Simulation summary

Q: What does r2SCAN+rVV10 give for orthorhombic BaSn3Sb4 (space group Pnma)?
A: The Fermi-level density of states g(EF) in the presence of SOC is 0.03 per eV per atom.

Q: What does DFT (r2SCAN) give for TaPd6Zn (space group P4/mmm)?
A: The Fermi-level density of states g(EF) in the presence of SOC is 0.35 per eV per atom.

Task: estimate the DFT (r2SCAN) result for orthorhombic Sr2RhPtGa4 (space group Amm2).
Answer: Fermi-level density of states g(EF) in the presence of SOC 0.45 per eV per atom

Task: estimate the r2SCAN+rVV10 result for Rb2SnI5 (space group Cm).
Answer: Fermi-level density of states g(EF) in the presence of SOC 0.22 per eV per atom

Task: estimate the r2SCAN+rVV10 result for Rb3BiPu3S8 (space group R-3m).
Answer: Fermi-level density of states g(EF) in the presence of SOC 0.75 per eV per atom

Q: What does r2SCAN+rVV10 give for hexagonal PdIn6Sb2 (space group P-62m)?
A: The Fermi-level density of states g(EF) in the presence of SOC is 0.36 per eV per atom.

Task: estimate the DFT (r2SCAN) result for tetragonal HfTi4Zn (space group P4/mmm).
Answer: Fermi-level density of states g(EF) in the presence of SOC 1.19 per eV per atom and SOC-corrected cohesive energy 4.38 eV atom⁻¹

Q: What does r2SCAN+rVV10 give for trigonal ordered Mg0.2Hg0.8Se (space group P3m1)?
A: The Fermi-level density of states g(EF) in the presence of SOC is 0.00 per eV per atom.

Q: What does DFT (r2SCAN) give for Ba2Au4AlGe3 (space group P-4m2)?
A: The Fermi-level density of states g(EF) in the presence of SOC is 0.41 per eV per atom.

Q: What does DFT (r2SCAN) give for trigonal Ti2Au3Zn (space group P-3m1)?
A: The Fermi-level density of states g(EF) in the presence of SOC is 0.57 per eV per atom.

Q: What does DFT (r2SCAN) give for SrAl2Sn2 (space group I4/mmm)?
A: The Fermi-level density of states g(EF) in the presence of SOC is 0.33 per eV per atom.

Q: What does DFT (r2SCAN) give for CaIrGa4 (space group Cmcm)?
A: The Fermi-level density of states g(EF) in the presence of SOC is 0.36 per eV per atom.